Simulation summary

Compound	System	Theory	Shortest Zn-Cu distance [Å]	Bader charge of the Zn solute [e]	Expansion normal to the boundary, relative to the clean one [Å]
Zn-decorated Σ9 (221)[1-10] symmetric tilt grain boundary in fcc Cu	substituting for Cu, 1.3 solute atoms per nm²	r2SCAN meta-GGA	2.50	0.24	0.01